Simulation summary

At the HSE06 level, the germanium–germanium complex (Ge_La–Ge_La) in hexagonal La2O3 in No. 164 (charge +1, spin 1/2, about C1 symmetry, nucleus: O with 5 La at 2.42 to 2.82 Å, 3.31 Å from the atom with the most spin, mean of 2 alike) (remark: this charge is never the stable one) shows an isotropic part of the ¹⁷O hyperfine tensor of -10.2 MHz, a ¹⁷O anisotropic HFCC A_aniso (A∥ = A_iso + 2A_aniso) of -3.70 MHz, a ¹⁷O quadrupole coupling constant of 1.24 MHz, an asymmetry parameter of the electric-field-gradient (EFG) tensor of 0.16, a N↑ − N↓ in the atom's Voronoi cell of 0.030 electrons and a s-orbital spin population in the atom's PAW sphere of 0.001 electrons. According to HSE06 on r2SCAN geometries, an O atom (neighbours Ga at 1.89 Å (which has 4 O), Zn at 1.98 Å (4 O), In at 2.13 Å (4 O), Ga at 2.18 Å (5 O); 3.51 Å from the defect) at an O vacancy holding one H (charge 0; as H on metal; the missing O was bonded to 2 In and 2 Ga; nearest metals Ga at 2.0 Å, In at 2.1 Å, Ga at 2.2 Å, In at 2.2 Å and Zn at 3.4 Å) in amorphous indium gallium zinc oxide with an atomic ratio of In:Ga:Zn = 2:3:1 (remark: a learned potential made the glass; it may ionize in a larger cell; this form is never the stable one in HSE06) has a s-orbital spin population in the atom's PAW sphere of 0.010 electrons and a p contribution to the atom's net spin in its projector augmented-wave (PAW) sphere of 0.046 electrons.